## tungsten diselenide, nanosheet, bilayer, parallel stacking, Se over W
DFT (LDA) results
remark: doubtful
E$_{vac}$ − E$_{VBM}$: 5.25 eV

## WSeTe, nanosheet, bilayer, 180° twist, Te on top of W
PBE+D3(BJ) results
remark: doubtful
E$_{vac}$ − E$_{VBM}$: 5.28 eV

## SbGaSe$_2$S, nanosheet, bilayer, parallel stacking, Se over S
r²SCAN+rVV10 results
remark: doubtful
E$_{vac}$ − E$_{VBM}$: 5.36 eV

## cadmium chloride, nanosheet, 180°-twisted bilayer, Cl-on-Cl stacking
rev-vdW-DF2 results
E$_{vac}$ − E$_{VBM}$: 8.12 eV

## TlLuPI, nanosheet
rVV10 results
remark: doubtful
E$_{vac}$ − E$_{VBM}$: 5.46 eV

## ZrAsBr, sheet
PBE+D3(BJ) results
remark: doubtful
E$_{vac}$ − E$_{VBM}$: 5.24 eV

## tungsten disulfide, nanosheet, bilayer, parallel stacking, S over S
SCAN results
E$_{vac}$ − E$_{VBM}$: 5.77 eV

## Bi$_2$SeTe$_2$, nanosheet, bilayer, parallel stacking, Te over Te
DFT-PBE results
remark: doubtful
E$_{vac}$ − E$_{VBM}$: 5.69 eV

## indium monoselenide, nanosheet
DFT-r2SCAN results
E$_{vac}$ − E$_{VBM}$: 6.30 eV

## In$_2$SeS, nanosheet, bilayer, 180° twist, Se on top of In
PBE+D3(BJ) results
remark: doubtful
E$_{vac}$ − E$_{VBM}$: 6.07 eV

## GaSe, sheet, two layers, turned 180°, Se over Ga
DFT (LDA) results
E$_{vac}$ − E$_{VBM}$: 5.49 eV

## BiSbSe2Te, sheet
DFT-HSE06 results
remark: doubtful
E$_{vac}$ − E$_{VBM}$: 5.97 eV

## molybdenum diselenide, nanosheet, bilayer, 180° twist, Se above a hollow site
vdW-DF results
E$_{vac}$ − E$_{VBM}$: 5.29 eV

## copper iodide, nanosheet, bilayer, 180° twist, I above a hollow site
HSE03 results
E$_{vac}$ − E$_{VBM}$: 5.38 eV

## GeBi2Te4, sheet, two layers, turned 180°, Te over Te
DFT (LDA) results
remark: doubtful: the smearing may have much effect on the result
E$_{vac}$ − E$_{VBM}$: 4.40 eV

## Bi$_2$Te$_2$S, nanosheet, bilayer, parallel stacking, Te over Te
rVV10 results
E$_{vac}$ − E$_{VBM}$: 5.37 eV